DFT results

Task: estimate the r²SCAN+rVV10 result for Ga2TeSe2 [Cc, No. 9].
Answer: ΔEf -0.56 eV atom⁻¹

Task: estimate the PBEsol result for V5Si4 [P41212].
Answer: ΔEf -0.54 eV atom⁻¹

Q: What does r²SCAN give for Y15Bi16NiO48 [P1]?
A: The ΔEf is -2.43 eV atom⁻¹.

Task: estimate the r²SCAN result for Ce3AlC [Pm-3m, No. 221].
Answer: ΔEf -0.33 eV atom⁻¹

Task: estimate the r²SCAN+rVV10 result for AgAl5Te8 [P-42m, No. 111].
Answer: ΔEf -0.48 eV atom⁻¹

Task: estimate the r²SCAN result for ZrFe3Co3Ga6 [P-1, No. 2].
Answer: ΔEf -0.28 eV atom⁻¹

Q: What does r²SCAN give for Th5Si4 [P41212, No. 92]?
A: The ΔEf is -0.67 eV atom⁻¹.

Experiment gives CaMoO4 (I41/a) a formation enthalpy of -1541.4 kJ/mol (single crystal, 298 K).
Task: estimate the r²SCANh result for scheelite-type CaMoO4 [I41/a].
Answer: ΔEf -2.73 eV atom⁻¹

Task: estimate the r²SCAN+U result for AlW3O8 [P-1].
Answer: ΔEf -2.28 eV atom⁻¹

Q: What does r²SCAN+rVV10 give for kesterite AgCuZnSnSe4?
A: The ΔEf is -0.43 eV atom⁻¹.

Q: What does r²SCAN give for spinel Sn3N4?
A: The ΔEf is 0.08 eV atom⁻¹.

Task: estimate the r²SCAN+rVV10 result for zinc-blende BeTe (no spin).
Answer: ΔEf -0.46 eV atom⁻¹

Q: What does r²SCAN+rVV10 give for Rb2Zn3SiAs4 [Ibam, No. 72]?
A: The ΔEf is -0.47 eV atom⁻¹.

Task: estimate the r²SCAN+U result for Ca12Fe8HfZr7Si4O48 [P-1, No. 2].
Answer: ΔEf -3.13 eV atom⁻¹

Q: What does r²SCAN give for Zr6ZnGa [Pm-3, No. 200]?
A: The ΔEf is -0.23 eV atom⁻¹.

Q: What does r²SCANh give for Sc16W15MoN48 [R3, No. 146]?
A: The ΔEf is -1.08 eV atom⁻¹.

Q: What does r²SCAN give for YNiAl5 [P4/mmm, No. 123]?
A: The ΔEf is -0.48 eV atom⁻¹.

Task: estimate the r²SCAN result for Ru7IrO16 [Immm, No. 71].
Answer: ΔEf -1.17 eV atom⁻¹

Task: estimate the r²SCAN result for Ti4ZnC3 [P63/mmc, No. 194].
Answer: ΔEf -0.83 eV atom⁻¹

Task: estimate the r²SCAN+rVV10 result for CdSnGeAsP [P1].
Answer: ΔEf -0.06 eV atom⁻¹

Q: What does r²SCAN give for Er2FeGa8 [P4/mmm, No. 123]?
A: The ΔEf is -0.44 eV atom⁻¹.

Q: What does r²SCAN give for Y2Pd4Zn3 [Cmce, No. 64]?
A: The ΔEf is -0.76 eV atom⁻¹.

Q: What does r²SCAN+rVV10 give for Ba6Bi3O2 [I4/mmm]?
A: The ΔEf is -1.77 eV atom⁻¹.

As measured, NbO2 (I41/a) has a formation enthalpy of -190.4 kcal/mol, or -2.752 eV/atom (deformed rutile, 298.15 K, third-law analysis of data at 1673-1823 K, H2 reduction equilibrium).
Task: estimate the HSE06 result for distorted-rutile NbO2 [I41/a, No. 88].
Answer: ΔEf -2.65 eV atom⁻¹

Task: estimate the r²SCAN result for Cu11In9 [P2/m, No. 10].
Answer: ΔEf -0.05 eV atom⁻¹

Task: estimate the r²SCAN result for Dy2Zr2O7 pyrochlore.
Answer: ΔEf -3.80 eV atom⁻¹

Q: What does r²SCANh give for Al2MoO6 [P42/mnm, No. 136]?
A: The ΔEf is -2.71 eV atom⁻¹.

Task: estimate the r²SCAN result for Ti2NbMo2 [R-3m, No. 166].
Answer: ΔEf -0.11 eV atom⁻¹

Task: estimate the r²SCAN+rVV10 result for Ga4SbP3 [Amm2, No. 38].
Answer: ΔEf -0.37 eV atom⁻¹

Q: What does r²SCAN give for ZrTaN [P4/nmm, No. 129]?
A: The ΔEf is -1.27 eV atom⁻¹.

Task: estimate the HSE06+D3 result for CuAuInAlTe4 [I-4, No. 82].
Answer: ΔEf -0.31 eV atom⁻¹

Q: What does r²SCAN give for Ca3Ga3TaSi2O14 [P321]?
A: The ΔEf is -2.91 eV atom⁻¹.